First-principles data

A neutral vacancy on the Sn sublattice in antifluorite SnMg2 (Fm-3m, No. 225) (24-atom cell) was studied in WC (remark: doubtful), where its average DOS within approximately ±0.4 eV of the Fermi level equals 0.227 states/eV per atom.